Computed values

## In2GaBNP3 (P1)
MACE-MPA-0 (machine-learned potential) results
Hill shear modulus: 25.80 GPa
Hill-averaged Young's modulus: 68.76 GPa
highest Γ-point phonon frequency of the simulation cell: 611.6 1/cm
E_mix (ref. Ga3BNP3 and In3BNP3, both Cm): 11.57 meV per atom
Voigt-Reuss-Hill Poisson ratio ν_VRH: 0.333
speed of sound (longitudinal, polycrystalline): 4.615 km/s

## Ti6WO12 (R-3)
DFT (PBEsol) results
Hill shear modulus: 53.71 GPa
Hill-averaged Young's modulus: 147.3 GPa
C11: 268.2 GPa
C12: 183.8 GPa
C13: 128.7 GPa
C33: 297.9 GPa

## Sb4In2Se3S5Cl2 (P1)
PET-OMAD-S (machine-learned potential) results
Hill shear modulus: 25.61 GPa
Hill-averaged Young's modulus: 64.49 GPa
highest Γ-point phonon frequency of the simulation cell: 278.1 1/cm
E_mix (ref. Sb2InSe4Cl and Sb2InS4Cl, both C2/m): 7.670 meV per atom
Voigt-Reuss-Hill Poisson ratio ν_VRH: 0.259
speed of sound (longitudinal, polycrystalline): 3.829 km/s

## ordered Ba0.5Sr0.5AuSn (Imm2)
PET-MAD-S 1.6 (machine-learned potential) results
Hill shear modulus: 22.34 GPa
Hill-averaged Young's modulus: 57.56 GPa
highest Γ-point phonon frequency of the simulation cell: 158.2 1/cm
Voigt-Reuss-Hill Poisson ratio ν_VRH: 0.288
speed of sound (longitudinal, polycrystalline): 3.097 km/s
S-wave velocity of the polycrystalline material: 1.689 km/s

## BaSn2Te3 (Pmc21)
DFT (PBEsol) results
Hill shear modulus: 17.14 GPa
Hill-averaged Young's modulus: 43.56 GPa
Voigt-Reuss-Hill Poisson ratio ν_VRH: 0.271
speed of sound (longitudinal, polycrystalline): 2.977 km/s
S-wave velocity of the polycrystalline material: 1.669 km/s

## RbK5As2 (P3m1)
DFT (PBEsol) results
Hill shear modulus: 6.48 GPa
Hill-averaged Young's modulus: 16.81 GPa
C11: 24.02 GPa
C12: 12.82 GPa
C13: 5.14 GPa
C33: 30.27 GPa

## TaSe2H (Cm)
r²SCAN+D3(BJ) results
Hill shear modulus: 34.84 GPa
Hill-averaged Young's modulus: 86.16 GPa
C11: 213.2 GPa
C12: 60.56 GPa
C13: 9.88 GPa
C33: 46.95 GPa

## Cr2Ag2SbS6 (C2/m)
SevenNet-l3i5 (machine-learned potential) results
Hill shear modulus: 11.66 GPa
Hill-averaged Young's modulus: 32.24 GPa
Voigt-Reuss-Hill Poisson ratio ν_VRH: 0.382
speed of sound (longitudinal, polycrystalline): 3.829 km/s
S-wave velocity of the polycrystalline material: 1.673 km/s
elastic-constant Debye temperature T_D: 197.9 K

## YLuN2 (P-3m1)
SG4 results
Hill shear modulus: 138.7 GPa
Hill-averaged Young's modulus: 329.6 GPa
C11: 358.3 GPa
C12: 82.63 GPa
C13: 86.54 GPa

## Y4Cu4O4SeS3 (I4mm)
MACE-MPA-0+D3(BJ) (machine-learned potential) results
Hill shear modulus: 36.25 GPa
Hill-averaged Young's modulus: 94.50 GPa
highest Γ-point phonon frequency of the simulation cell: 573.5 1/cm
E_mix (ref. YCuOSe and YCuOS, both P4/nmm): 1.903 meV per atom
Voigt-Reuss-Hill Poisson ratio ν_VRH: 0.303
speed of sound (longitudinal, polycrystalline): 4.695 km/s

## ordered Mg1.5Zn0.5AgF5 (Cm)
DFT (PBEsol) results
Hill shear modulus: 24.37 GPa
Hill-averaged Young's modulus: 65.83 GPa
highest Γ-point phonon frequency of the simulation cell: 498.1 1/cm
E_mix (ref. Mg2AgF5 and Zn2AgF5, both Cmcm): 0.198 meV per atom
Voigt-Reuss-Hill Poisson ratio ν_VRH: 0.351
speed of sound (longitudinal, polycrystalline): 4.860 km/s

## BaCuGa2 (Cmcm)
PET-MAD-S 1.6 (machine-learned potential) results
Hill shear modulus: 29.60 GPa
Hill-averaged Young's modulus: 75.10 GPa
Voigt-Reuss-Hill Poisson ratio ν_VRH: 0.269
speed of sound (longitudinal, polycrystalline): 3.885 km/s
S-wave velocity of the polycrystalline material: 2.185 km/s
elastic-constant Debye temperature T_D: 255.3 K